Simulation summary

When monoclinic Cr2NiSe4 (C2/m, monoclinic) is calculated with DFT-r2SCAN, the rms displacement at 298 K (Ni, a) is 0.094 Å, the rms displacement at 298 K (Ni, b) is 0.096 Å, the rms displacement at 298 K (Ni, c) is 0.096 Å, the rms displacement at 298 K (Cr, a) is 0.082 Å, the rms displacement at 298 K (Cr, b) is 0.079 Å and the rms displacement at 298 K (Cr, c) is 0.079 Å.